{"compound": "silicon-I", "system": "Pt-B pair (PtSi–BSi), charge 0, spin 1/2, about C3v symmetry, nucleus: Si with 4 Si at 2.35 to 2.38 Å, 7.83 Å from the atom with the most spin, mean of 3 alike", "method": "HSE", "remark": "the isotropic part lacks core polarization", "isotropic ²⁹Si hyperfine coupling a [MHz]": -4.79, "axial ²⁹Si hyperfine coupling b (A∥ = a + 2b) [MHz]": -1.28}
{"compound": "beta-Si3N4", "space_group": "P63/m", "system": "Sb on N's site, charge +1, spin 1/2, on the N site with 3 Si at a mean 1.74 Å, about Cs symmetry, nucleus: Si with 3 N at 1.72 to 1.77 Å and 1 Sb at 2.41 Å, 2.41 Å from the atom with the most spin, mean of 2 alike", "method": "r2SCAN on HSE06 geometries", "remark": "this charge is never the stable one; the isotropic part lacks core polarization", "isotropic ²⁹Si hyperfine coupling a [MHz]": 6.82, "axial ²⁹Si hyperfine coupling b (A∥ = a + 2b) [MHz]": -1.93}
{"compound": "4H-silicon carbide", "system": "Si self-interstitial (Siᵢ), 4H polytype, charge -1, spin 1/2, about C1 symmetry, nucleus: Si with 2 C at 1.79 to 1.85 Å and 3 Si at 2.04 to 2.48 Å, part of the defect and with the most spin", "method": "DD-PBE0 on HSE06 geometries", "remark": "this charge is never the stable one; the isotropic part lacks core polarization", "isotropic ²⁹Si hyperfine coupling a [MHz]": -184, "axial ²⁹Si hyperfine coupling b (A∥ = a + 2b) [MHz]": -54.2}